We ran r2SCAN on HSE06 geometries on the N_{O}-Hf_{Al} complex in alpha-aluminum oxide (charge +1, spin 1/2, about C1 symmetry, nucleus: Hf with 5 O at 1.97 to 2.14 Å and 1 N at 2.16 Å, part of the defect, 2.16 Å from the atom with the most spin) (remark: the isotropic part lacks core polarization) and found that its Hf-177 isotropic HFCC is 41.4 MHz and its ¹⁷⁷Hf anisotropic hyperfine parameter b (A∥ = a + 2b) is 10.2 MHz. We ran r2SCAN on HSE06 geometries on the F_{O}-Ca_{Hf} complex in monoclinic hafnia in No. 14 (charge 0, spin 1/2, on the O site with 3 Hf at a mean 2.08 Å, about C1 symmetry, nucleus: Hf with 7 O at 2.04 to 2.24 Å, 3.19 Å from the atom with the most spin) (remark: this charge is never the stable one; the isotropic part lacks core polarization) and found that its Hf-177 isotropic HFCC is -6.50 MHz and its ¹⁷⁷Hf anisotropic hyperfine parameter b (A∥ = a + 2b) is -0.28 MHz. We ran DFT-HSE06 on the H_{i}-Al_{Zr} complex in HfZrO4 (HZO) in No. 7 (polar orthorhombic phase, Hf and Zr in alternate (001) planes, charge -1, spin 1/2, about C1 symmetry, nucleus: Hf with 7 O at 2.06 to 2.24 Å, 3.45 Å from the atom with the most spin) (remark: hardly checked against measurements for such a metal; this charge is never the stable one; the isotropic part lacks core polarization) and found that its Hf-177 isotropic HFCC is 29.0 MHz and its ¹⁷⁷Hf anisotropic hyperfine parameter b (A∥ = a + 2b) is -0.74 MHz. We ran PBEsol on HSE06 geometries on the V_{O}-La_{Hf} complex in HfSiO4 (hafnium orthosilicate) in No. 141 (charge 0, spin 1/2, about Cs symmetry, nucleus: Hf with 8 O at 2.09 to 2.27 Å, 3.62 Å from the atom with the most spin) (remark: this charge is never the stable one; the isotropic part lacks core polarization) and found that its Hf-177 isotropic HFCC is 27.4 MHz and its ¹⁷⁷Hf anisotropic hyperfine parameter b (A∥ = a + 2b) is 2.33 MHz. We ran DD-PBE0 on HSE06 geometries on the N_{O}-Hf_{Si} complex in α-quartz silicon dioxide in No. 154 (charge +2, spin 1/2, about C1 symmetry, nucleus: Hf with 5 O at 1.87 to 2.47 Å and 1 N at 2.15 Å, part of the defect, 2.15 Å from the atom with the most spin) (remark: the isotropic part lacks core polarization) and found that its Hf-177 isotropic HFCC is -28.8 MHz and its ¹⁷⁷Hf anisotropic hyperfine parameter b (A∥ = a + 2b) is 1.87 MHz. When the Nb_{Zr}-Hf_{Zr} complex in monoclinic zirconium dioxide in No. 14 (charge -1, spin 1, about C1 symmetry, nucleus: Hf with 7 O at 2.06 to 2.25 Å, part of the defect, 4.06 Å from the atom with the most spin) is calculated with DD-PBE0 on HSE06 geometries (remark: hardly checked against measurements for such a metal; the isotropic part lacks core polarization), the Hf-177 isotropic HFCC is 2.56 MHz and the ¹⁷⁷Hf anisotropic hyperfine parameter b (A∥ = a + 2b) is 0.28 MHz.